Q: What does PET-OMat-S (machine-learned potential) give for tetragonal AgPdZr₄ (space group #123)?
A: The elastic stiffness coefficient c44 is 58.35 GPa, the Voigt-Reuss-Hill Poisson ratio ν_VRH is 0.335, the polycrystalline longitudinal elastic wave velocity vl is 4.502 km/s, the transverse acoustic velocity vT in polycrystalline form is 2.244 km/s and the elastic Debye temperature θD is 272.1 K.

Q: What does PET-OMAD-S (machine-learned potential) give for tetragonal BeLi₂Se₄Si (space group #82)?
A: The elastic stiffness coefficient c44 is 30.46 GPa, the Voigt-Reuss-Hill Poisson ratio ν_VRH is 0.307, the polycrystalline longitudinal elastic wave velocity vl is 4.269 km/s, the transverse acoustic velocity vT in polycrystalline form is 2.251 km/s and the elastic Debye temperature θD is 272.9 K.

Q: What does PBEsol give for rhombohedral Si₁₁Sn₃ (space group #160)?
A: The elastic stiffness coefficient c44 is 41.74 GPa, the Voigt-Reuss-Hill Poisson ratio ν_VRH is 0.256, the Vickers hardness (empirical model) is 6.657 GPa, the polycrystalline longitudinal elastic wave velocity vl is 6.239 km/s, the transverse acoustic velocity vT in polycrystalline form is 3.571 km/s and the elastic Debye temperature θD is 416.4 K.

Q: What does SevenNet-l3i5 (machine-learned potential) give for tetragonal MnTa₅ (space group #123)?
A: The elastic stiffness coefficient c44 is 30.78 GPa, the Voigt-Reuss-Hill Poisson ratio ν_VRH is 0.421, the polycrystalline longitudinal elastic wave velocity vl is 4.106 km/s, the transverse acoustic velocity vT in polycrystalline form is 1.520 km/s and the elastic Debye temperature θD is 199.4 K.

Task: estimate the MACE-MPA-0 (machine-learned potential) result for hexagonal InNiTi (space group #189).
Answer: elastic stiffness coefficient c44 66.89 GPa, Γ-point frequency of the computational cell's topmost phonon branch 228.4 cm-1, Voigt-Reuss-Hill Poisson ratio ν_VRH 0.349, polycrystalline longitudinal elastic wave velocity vl 4.953 km/s, transverse acoustic velocity vT in polycrystalline form 2.386 km/s and elastic Debye temperature θD 316.2 K

Task: estimate the PET-OMat-S (machine-learned potential) result for trigonal Cd₃Hg₃S₂Se₄ (space group #156).
Answer: elastic stiffness coefficient c44 13.22 GPa, Voigt-Reuss-Hill Poisson ratio ν_VRH 0.352, polycrystalline longitudinal elastic wave velocity vl 3.230 km/s, transverse acoustic velocity vT in polycrystalline form 1.545 km/s and elastic Debye temperature θD 168.2 K

Task: estimate the MACE-MPA-0 (machine-learned potential) result for LaPdGeC (space group P4/nmm).
Answer: elastic stiffness coefficient c44 43.92 GPa, Voigt-Reuss-Hill Poisson ratio ν_VRH 0.284, polycrystalline longitudinal elastic wave velocity vl 4.366 km/s, transverse acoustic velocity vT in polycrystalline form 2.398 km/s and elastic Debye temperature θD 300.8 K

Q: What does SevenNet-0 (machine-learned potential) give for hexagonal B₂CaPt₆ (space group #191)?
A: The elastic stiffness coefficient c44 is 4.69 GPa and the Voigt-Reuss-Hill Poisson ratio ν_VRH is 0.428.